Simulation summary

Q: What does HSE06 hybrid DFT give for As on Ga's site near the interface of Al2O3 on As-terminated In0.5Ga0.5As(001) (8.3 Å beneath the top (001) surface of In$_{0.5}$Ga$_{0.5}$As, As-terminated, in contact with Al$_{2}$O$_{3}$, interface 1) (remark: one site in one model; this method missed its lab check)?
A: The +2/+1 trap level above the In$_{0.5}$Ga$_{0.5}$As valence band edge is 0.21 eV and the +1/0 trap level above the In$_{0.5}$Ga$_{0.5}$As valence band edge is 0.44 eV.